optB86b-vdW run on CdGa4As4S in R3m finished: volume = 23.5 Å³/atom
DFT-PBEsol run on PbMg₇Hg₈O₁₆ in #12 finished: volume = 14.0 Å³/atom
r2SCAN+rVV10 run on HgGa₄As₄S in #160 finished: volume = 23.0 Å³/atom
DFT (r2SCAN) run on Bi2SnS4 in R-3m finished: volume = 26.6 Å³/atom
DFT (r2SCAN) run on LaIr₂Zn₂ in #123 finished: volume = 18.9 Å³/atom
r2SCAN+U run on Li4Ni3Ti3Sb2O16 in P1 finished: volume = 10.8 Å³/atom
DFT (r2SCAN) run on MgPdAl in #74 finished: volume = 16.5 Å³/atom
r2SCAN+rVV10 run on ZrZn₁₅Sn₁₆Sb₁₆P₁₆ in #1 finished: volume = 26.6 Å³/atom
r2SCANh run on Zn₁₁BeW₁₂O₄₈ in #5 finished: volume = 10.8 Å³/atom
DFT (r2SCAN) run on BaZnOSe in #63 finished: volume = 20.9 Å³/atom
DFT (r2SCAN) run on L12 NbRu₃ finished: volume = 14.5 Å³/atom
r2SCAN+rVV10 run on Ga₈As₇N in #216 finished: volume = 20.9 Å³/atom